Within rev-vdW-DF2//r2SCAN+rVV10, the reaction Al* + 3 F* + HCl(g) → Al vacancy + AlF2Cl(g) + HF(g) at a top Al atom (originally bonded to 2 O and 2 F) on amorphous Al2O3 with 7.2 F per nm² (1.11 nm² cell) (remark: r2SCAN+rVV10 missed its lab check on which materials etch; one patch of a glass that a learned potential made; the surface is metastable, as it has a lower form) is found to have an overall reaction energy per atom removed of 3.00 eV.

Within rev-vdW-DF2//r2SCAN+rVV10, the reaction Zn* + 2 F* + H(Me2amd)(g) → Zn vacancy + ZnF(Me2amd)(g) + HF(g) (Me2amd = N,N'-dimethylacetamidinate) at a top Zn atom (originally bonded to 5 F) on ZnF2(110) (1.65 nm² cell) (remark: r2SCAN+rVV10 missed its lab check on which materials etch) is found to have an overall reaction energy per atom removed of 3.02 eV.

Within RPBE//r2SCAN+rVV10, the reaction Hf* + 4 F* + 4 HCOOH(g) → Hf vacancy + Hf(HCOO)4(g) + 4 HF(g) at a top Hf atom (originally bonded to 5 F and 1 O) on non-crystalline HfO2 with 6.7 F atoms per square nanometre (surface area of 1.19 nm² per cell) (remark: r2SCAN+rVV10 missed its lab check on which materials etch; one patch of a glass that a learned potential made; the surface is metastable, as it has a lower form) is found to have an overall reaction energy per atom removed of 3.23 eV.

Within rev-vdW-DF2//r2SCAN+rVV10, the reaction Hf* + 4 F* + H2(g) → Hf vacancy + HfHF3(g) + HF(g) at a top Hf atom (originally bonded to 6 F) on amorphous HfF4 (surface area of 1.39 nm² per cell) (remark: r2SCAN+rVV10 missed its lab check on which materials etch; one site of one small amorphous model) is found to have an overall reaction energy per atom removed of 4.31 eV.

The reaction Ga* + 3 HCl(g) + 2 pyridine(g) → Ga vacancy holding 3 H + GaCl3(py)2(g) (py = pyridine) at a top Ga atom (originally bonded to 3 O) on bare β-Ga2O3(010) (1.37 nm² cell) was studied in ωB97M-V//r2SCAN+rVV10 (remark: not checked against measurements; the surface is metastable, as it has a lower form), where its overall reaction energy per atom removed equals -5.99 eV.

Within HSE06-D3(BJ)//r2SCAN+rVV10, the reaction Ga* + 3 F* + Sn(acac)2(g) → Ga vacancy + GaF2(acac)(g) + SnF(acac)(g) at a top Ga atom (originally bonded to 5 F) on amorphous GaF3 (1.39 nm² cell) (remark: r2SCAN+rVV10 missed its lab check on which materials etch; one site of one small amorphous model) is found to have an overall reaction energy per atom removed of 1.48 eV.

The reaction Mg* + 2 F* + pyridine(g) → Mg vacancy + MgF2(py)(g) (py = pyridine) at a top Mg atom (originally bonded to 5 F) on MgF2 (110) surface (surface area of 1.58 nm² per cell) was studied in RPBE//r2SCAN+rVV10 (remark: not checked against measurements), where its overall reaction energy per atom removed equals 3.21 eV.

The reaction Zr* + 4 F* + 2 CH3OH(g) → Zr vacancy + ZrF2(OCH3)2(g) + 2 HF(g) at a top Zr atom (originally bonded to already come out onto the surface, 6.4 Å from its site, and has 6 F) on fluorinated monoclinic ZrO2(-111), with 18.0 F per nm² (in a rebuilt form of the surface, 1.33 nm² cell) was studied in HSE06-D3(BJ)//r2SCAN+rVV10 (remark: r2SCAN+rVV10 missed its lab check on which materials etch; the surface has many rebuilt forms, and lower ones may exist; the surface is metastable, as it has a lower form), where its overall reaction energy per atom removed equals 3.19 eV.

Within HSE06-D3(BJ)//r2SCAN+rVV10, the etch reaction HfF4(s) + 2 Hacac(g) → HfF2(acac)2(g) + 2 HF(g) of HfF4 (bulk) (C2/c) (remark: only r2SCAN+rVV10 has a lab check's verdict) is found to have an overall reaction energy per atom removed of 1.83 eV.

Within ωB97M-V//r2SCAN+rVV10, the reaction Ni* + 2 Cl* + 2 Hacac(g) → Ni vacancy + Ni(acac)2(g) + 2 HCl(g) at a top Ni atom (originally bonded to 5 Cl) on NiCl2 (10-14) surface (surface area of 1.44 nm² per cell) (remark: r2SCAN+rVV10 missed its lab check on which materials etch; another spin state is close in energy) is found to have an overall reaction energy per atom removed of 2.96 eV.

Within RPBE//r2SCAN+rVV10, the reaction Al* + 3 F* + NH3(g) → Al vacancy + AlF2(NH2)(g) + HF(g) at a top Al atom (originally bonded to 5 F) on fivefold-coordinated site on the α-AlF3 (01-12) surface (surface area of 1.92 nm² per cell) (remark: r2SCAN+rVV10 missed its lab check on which materials etch) is found to have an overall reaction energy per atom removed of 4.08 eV.

Within HSE06-D3(BJ)//r2SCAN+rVV10, the etch reaction InF3(s) + CO(g) → InF3(CO)(g) of bulk InF3 (R-3c) (remark: only r2SCAN+rVV10 has a lab check's verdict) is found to have an overall reaction energy per atom removed of 2.83 eV.

Within r2SCAN+rVV10, the etch reaction Co(s) + Hacac(g) → Co(acac)(g) + 0.5 H2(g) of bulk Co (P63/mmc) is found to have an overall reaction energy per atom removed of 2.89 eV.

The reaction Fe* + 2 Cl* + PMe3(g) → Fe vacancy + FeCl2(PMe3)(g) at a top Fe atom (originally bonded to 5 Cl) on FeCl2(10-14) (1.50 nm² cell) was studied in rev-vdW-DF2//r2SCAN+rVV10 (remark: not checked against measurements; includes a rearrangement of the surface; its electronic state is in doubt; the vacancy's form may be peculiar to r2SCAN+rVV10), where its overall reaction energy per atom removed equals 0.14 eV.

Within rev-vdW-DF2//r2SCAN+rVV10, the reaction Cu* + 2 Cl* + 2 NH3(g) → Cu vacancy + CuCl2(NH3)2(g) at a top Cu atom (originally bonded to 4 Cl) on CuCl2(001) (1.67 nm² cell) (remark: not checked against measurements; a lower magnetic state may exist; its electronic state is in doubt) is found to have an overall reaction energy per atom removed of 0.80 eV.

Within RPBE//r2SCAN+rVV10, the etch reaction ScF3(s) + 3 HI(g) → ScI3(g) + 3 HF(g) of ScF3 (bulk) (Pm-3m) (remark: only r2SCAN+rVV10 has a lab check's verdict) is found to have an overall reaction energy per atom removed of 3.25 eV.